First-principles data

1. Ti4NbIn5 (P4/mmm): r²SCAN elastic stiffness constant C11 193 GPa, elastic stiffness constant C12 42.8 GPa, elastic stiffness constant C13 69.0 GPa, elastic stiffness constant C33 150 GPa, elastic stiffness constant C44 83.9 GPa, elastic stiffness constant C66 36.6 GPa
2. LiHoZrS4 (Imma): r²SCAN shifted to the HSE06 gap n (E ∥ a, λ = 589 nm) 2.85, refractive index for 589 nm light polarised parallel to the b-axis 2.58, refractive index along the c axis at 589 nm 2.75
3. Sc2MgAu (P4/mmm): r²SCAN (remark: metallic, and in good metals electrons carry most of the heat) B/G 1.55, speed of sound (longitudinal) 4.89 km/s, transverse speed of sound 2.88 km/s, Debye velocity 3.19 km/s, Debye temp. 348 K, κ_min 0.80 W/mK
4. C28H22CuF12N8OP2 (C2): r²SCAN+rVV10 total magnetic moment per atom 0.01 μ_B/atom